DFT results

Li4Ge5O12 [P-1, No. 2] was studied in DFT-r2SCAN (remark: no self-trapped carrier was found), where its electron self-trapping energy equals 0.00 eV and its self-trapping energy EST of an electron polaron on a metal or metalloid atom equals 0.00 eV.
PZT 40/60 (Pb5Zr2Ti3O15) [Amm2, No. 38] was studied in DFT-r2SCAN, where its electron self-trapping energy equals 0.54 eV, its electron polaron level depth (E_CBM − ε_pol) equals 1.50 eV and its self-trapping energy EST of an electron polaron on a metal or metalloid atom equals 0.54 eV.
Within DFT-r2SCAN, alpha-GaO(OH) [Pnma] (remark: no self-trapped carrier was found) is found to have an electron self-trapping energy of 0.00 eV.
ScGaO3 [P63cm] was studied in DFT-r2SCAN (remark: no self-trapped carrier was found), where its electron self-trapping energy equals 0.00 eV.
Within r2SCAN+rVV10, Bi2SeS2 [R-3m, No. 166] (remark: no self-trapped carrier was found) is found to have an electron self-trapping energy of 0.00 eV and a self-trapping energy EST of an electron polaron on a metal or metalloid atom of 0.00 eV.
Within DFT-r2SCAN, HgAg2SiO4 [Pmn21, No. 31] (remark: no self-trapped carrier was found) is found to have an electron self-trapping energy of 0.00 eV.
Within DFT-r2SCAN, BiLa3O6 [I213, No. 199] is found to have an electron self-trapping energy of 0.89 eV, an electron polaron level depth (E_CBM − ε_pol) of 2.37 eV and a self-trapping energy EST of an electron polaron on a metal or metalloid atom of 0.89 eV.
Within r2SCAN+rVV10, BaSr2I6 [C2/c] is found to have an electron self-trapping energy of 0.20 eV and an electron polaron level depth (E_CBM − ε_pol) of 0.93 eV.
Within DFT-r2SCAN, LaHfSbO6 [P312] is found to have an electron self-trapping energy of 0.55 eV and an electron polaron level depth (E_CBM − ε_pol) of 1.98 eV.
potassium stannate (K2SnO3) [Pnma, No. 62] was studied in DFT-r2SCAN (remark: no self-trapped carrier was found), where its electron self-trapping energy equals 0.00 eV.
bismuth metasilicate (Bi2SiO5) [Cmc21, No. 36] was studied in DFT-r2SCAN (remark: no self-trapped carrier was found), where its electron self-trapping energy equals 0.00 eV and its self-trapping energy EST of an electron polaron on a metal or metalloid atom equals 0.00 eV.